First-principles data

compound & symmetry & case & method & remark & result \\
\hline
In5 Ni1 Rh4 & P4/mmm, No. 123 & (110) surface, d$_{slab}$ = 8.8 Å & HSEsol & - & computed energy gap 0.0 eV \\
As2 Pd8 Pt1 & P$\bar{1}$, No. 2 & - & r2SCAN+D3(BJ) & - & near-Fermi-level density of states (DOS, window half-width ≈ 0.4 eV) 0.641 states/eV per atom \\
Ga2 Mg1 Ru1 Sc4 & R$\bar{3}$m, No. 166 & point defect $\mathrm{V_{Sc}}^{0}$ (14-fold site), 32-site supercell, all Δμ = 0 relative to the elemental phases & MS0 & doubtful: it includes the strain energy of another functional's geometry & energy of formation 2.7 eV \\
ordered In$_{0.8}$Ga$_{0.2}$P$_{0.4}$As$_{0.6}$ & P1, No. 1 & point defect $\mathrm{V_{As}}^{0}$ (site 3 of 3), 30-site supercell, all Δμ = 0 relative to the elemental phases & MS1 & doubtful: it includes the strain energy of another functional's geometry & energy of formation 2.6 eV \\
Zr2Ti2N3 & C2/m & (001) surface, 10.2 Å film & r2SCAN+SOC & - & workfunction 3.6 eV \\
Ir2 La6 Rh1 Ru1 & R3, No. 146 & point defect $\mathrm{Rh_{i}}^{0}$, 30-site supercell, all Δμ = 0 relative to the elemental phases & vdW-DF2 & doubtful: it includes the strain energy of another functional's geometry & energy of formation -0.9 eV \\
C3 Hf5 N4 Zr2 & Cm, No. 8 & point defect $\mathrm{Sn_{Zr}}$ (next to 3 C and 3 N), 1 of 6 replaced & HSE06 hybrid DFT & doubtful: it includes the strain energy of another functional's geometry & substitution energy 6.3 eV \\
Sb2 Se2 Te1 & R3m, No. 160 & point defect $\mathrm{Cu_{Sb}}$ (next to 3 Se and 3 Te), 1 of 14 replaced & mBEEF & doubtful: it includes the strain energy of another functional's geometry & substitution energy 0.8 eV \\
TiMo2S3Se3 & Cm & - & GFN1-xTB (tight binding) & doubtful: it relaxed to a cell whose proportions differ from the given one's by over 8% & computed HOMO-LUMO energy gap ΔE$_{HL}$ 0.100 eV \\
N1 Nb1 Ti3 & R$\bar{3}$m, No. 166 & vanadium at the niobium position, 1 of 7 replaced & HSE06 hybrid DFT & - & substitution energy 0.2 eV \\
Br2 Cl4 Rb2 V1 & I4/mmm, No. 139 & point defect $\mathrm{Cs_{Rb}}$, 1 of 8 replaced & HSE03 & - & total magnetization of the cell 4 μ_B; largest single-site spin moment (m$_{max}$) 1.007 μ_B \\
Mo4 Nb3 W4 & C2/m, No. 12 & (110) surface, d$_{slab}$ = 8.9 Å & r2SCAN meta-GGA & - & near-Fermi-level density of states (DOS, window half-width ≈ 0.2 eV) 0.703 states/eV per atom \\
Mo1 Se3 Ta1 Te1 & Cm, No. 8 & isolated sheet, number of layers: 2 & r2SCAN+D3(BJ) & - & near-Fermi-level density of states (DOS, window half-width ≈ 0.2 eV) 0.234 states/eV per atom \\
MgPb2S3 & Immm & (010) surface, 11.5 Å film & HSE06 hybrid DFT & - & nearest-neighbor distance averaged over all atoms 2.625 Å; vertical distance between the film's topmost and bottommost nuclei 9.041 Å; minimum interatomic distance 2.545 Å \\
Ga2 Mg1 & P6$_{3}$/mmc, No. 194 & - & optB86b-vdW & - & computed energy gap 0.0 eV \\
Pb5CdS3Se3 & Pmm2 & - & HSE06 hybrid DFT & - & computed largest gap near E$_{F}$ 0.715 eV; computed HOMO-LUMO energy gap ΔE$_{HL}$ 0.715 eV \\
Al8 Mo2 Ti1 & Cm, No. 8 & point defect $\mathrm{V_{Mo}}^{0}$ (next to 11 Al and 1 Ti), cell size N$_{atoms}$ = 33 & TPSS & - & near-Fermi-level density of states (DOS, window half-width ≈ 0.4 eV) 0.431 states/eV per atom \\
HfFe6Ga6 & Immm & neutral Fe vacancy (site 2 of 2), 26-atom cell & r2SCAN meta-GGA & - & average nearest-neighbor outward relaxation at the defect site -0.045 Å; maximum atomic displacement in the host lattice 0.117 Å \\
Ca3 Mg1 N1 & Pm$\bar{3}$m, No. 221 & point defect $\mathrm{Pb_{Mg}}$, 1 of 8 replaced & r2SCAN+rVV10 & - & near-Fermi-level density of states (DOS, window half-width ≈ 0.4 eV) 0.608 states/eV per atom \\
TaV5C6 & C2/m & (010) surface, 13.3 Å film & WC & - & near-Fermi-level density of states (DOS, window half-width ≈ 0.2 eV) 0.557 states/eV per atom \\
Mg1 Pd6 W1 & P4/mmm, No. 123 & point defect $\mathrm{Pd_{W}}^{0}$, cell size N$_{atoms}$ = 32 & r2SCAN-L & - & near-Fermi-level density of states (DOS, window half-width ≈ 0.4 eV) 0.645 states/eV per atom \\
Br5 Sn2 Tl1 & Fmmm, No. 69 & - & B1WC & - & computed largest gap near E$_{F}$ 3.161 eV; computed HOMO-LUMO energy gap ΔE$_{HL}$ 3.161 eV \\
Ca3 Pt4 Y1 & I4/mmm, No. 139 & point defect $\mathrm{V_{Pt}}^{0}$, 32-site supercell, all Δμ = 0 relative to the elemental phases & optB88-vdW & doubtful: it includes the strain energy of another functional's geometry & energy of formation 2.0 eV \\
In1 Zn1 Zr2 & I4/mmm, No. 139 & (100) surface, d$_{slab}$ = 10.8 Å & HSE06 hybrid DFT & - & workfunction 3.9 eV \\
cubic Laves phase NbCo$_{2}$ & - & point defect $\mathrm{Cd_{Nb}}$, 1 of 8 replaced & r2SCAN meta-GGA & doubtful: the cells may be in different spin or electronic states, so their differences needn't come from the stated change & substitution energy -1.6 eV \\
scheelite-type KTcO$_{4}$ & I4$_{1}$/a, No. 88 & (001) surface, d$_{slab}$ = 9.4 Å & GGA-PBEsol & - & surface formation energy 0.1 J/m^2 \\
Ag2 Au3 Cu1 In4 Sn2 & Fmm2, No. 42 & - & DFT-LDA & - & volume 21 Å³ per atom \\
CsCl-type ThSb & - & (110) surface, d$_{slab}$ = 16.2 Å & v2-sregTM & - & near-Fermi-level density of states (DOS, window half-width ≈ 0.2 eV) 1.002 states/eV per atom \\
Mo8 Nb1 W3 & Cmmm, No. 65 & - & r2SCAN+SOC & - & volume 16 Å³ per atom \\
Cs1 In3 & F222, No. 22 & point defect $\mathrm{V_{In}}^{0}$ (6-fold site), supercell size: 24 atoms, chemical potential limit: In-rich & r2SCAN meta-GGA & doubtful: a label or description may not fit the structure that was computed & energy of formation 1.3 eV \\
ordered MoS$_{0.5}$Te$_{0.75}$Se$_{0.75}$ & Pm, No. 6 & - & PET-OMat-S (machine-learned potential) & doubtful: it includes the strain energy of another functional's geometry & formation energy -0.5 eV/atom \\
Cu1 Hf1 Te2 Ti5 & Amm2, No. 38 & - & r2SCAN+SOC & doubtful: it includes the strain energy of another functional's geometry & mixing energy relative to Hf$_{6}$CuTe$_{2}$ and Ti$_{6}$CuTe$_{2}$ in the P$\bar{6}$2m structure 21.86 meV/atom \\